{"formula": "clean Cu(111) surface", "case": "surface Cu atom (bonded to 9 Cu, and to O of the adsorbate; 0.1 Å above the adsorbate-free surface's top heavy atom) beside intact adsorbed SiMe3(OMe), coverage 1.14 per nm²", "xc": "r²SCAN+rVV10", "d_min(Cu–Cu) [Å]": 2.53, "longest Cu–Cu bond length [Å]": 2.58, "substrate–adsorbate bond distance d(Cu–O) [Å]": 2.38}